First-principles data

With ωB97M-V//PBE0-D3(BJ), we obtain for the gas-phase reaction P(vinyl)3 → P(vinyl)2 + vinyl (remark: not checked against measurements) a bond dissociation enthalpy (BDE) at 298 K of 310.5 kJ/mol, a Gibbs free energy of reaction at 298 K and 1 bar of 257 kJ/mol, a Gibbs free energy of reaction at 500 K and 1 bar of 220 kJ/mol and a Gibbs free energy of reaction at 700 K and 1 bar of 183 kJ/mol.

With CCSD(T)//PBE0-D3(BJ), we obtain for the gas-phase reaction IrCp(chd) → Ir(chd) + Cp (chd: 1,3-cyclohexadiene) (remark: not checked against measurements) a bond dissociation enthalpy (BDE) at 298 K of 527.2 kJ/mol.

Calculations on the gas-phase reaction Sn(NH2)4 → Sn(NH2)3 + NH2 with PBE0-D3(BJ) (remark: not checked against measurements) yield a bond dissociation enthalpy (BDE) at 298 K of 290.6 kJ/mol and an entropy of reaction, ΔS_rxn (T = 298 K, P = 1 bar) of 169 J/(mol K).

With r2SCAN-D4//PBE0-D3(BJ), we obtain for the gas-phase reaction RuCpEt(CO)2 → RuCpEt(CO) + CO (remark: this method missed its lab check) a bond dissociation enthalpy (BDE) at 298 K of 174.4 kJ/mol.

Calculations on the gas-phase reaction TaCl(OH)4 → TaCl(OH)3 + OH with ωB97M(2)//PBE0-D3(BJ) (remark: not checked against measurements) yield a bond dissociation enthalpy (BDE) at 298 K of 472.1 kJ/mol.

Calculations on the gas-phase reaction ScCl3(py) → ScCl3 + pyridine (py: pyridine) with PBE0-D3(BJ) (remark: not checked against measurements) yield a bond dissociation enthalpy (BDE) at 298 K of 165.3 kJ/mol and an entropy of reaction, ΔS_rxn (T = 298 K, P = 1 bar) of 141 J/(mol K).

Calculations on the gas-phase reaction CuCp(PF3) → CuCp + PF3 with ωB97M(2)//PBE0-D3(BJ) (remark: this method missed its lab check) yield a bond dissociation enthalpy (BDE) at 298 K of 212.7 kJ/mol.

Calculations on the gas-phase reaction NbCl4(NMe2) → NbCl4 + NMe2 with r2SCAN-D4//PBE0-D3(BJ) (remark: not checked against measurements) yield a bond dissociation enthalpy (BDE) at 298 K of 239.8 kJ/mol.